Crystal  Symmetry  Case  Theory  Remark  ²⁷Al isotropic hyperfine coupling constant [MHz]  ²⁷Al dipolar hyperfine coupling b (A$_{∥}$ = a$_{iso}$ + 2b) [MHz]
α-aluminium oxide  R-3c  F at the O position next to F at the O position, charge -1, spin 1/2, about C1 symmetry, nucleus: Al with 1 F at 1.89 Å and 2 O at 1.89 to 1.93 Å, with the most spin  PBEsol on HSE06 geometries  this charge is never the stable one; the isotropic part lacks core polarization  10.1  32.6
wurtzite AlN  P63mc  Ge on Al's site next to a vacancy of N, charge -1, spin 1/2, about Cs symmetry, nucleus: Al with 3 N at 1.92 to 1.96 Å, 2.77 Å from the atom with the most spin, mean of 2 alike  DD-PBE0 on HSE06 geometries  this charge is never the stable one; the isotropic part lacks core polarization  312  17.9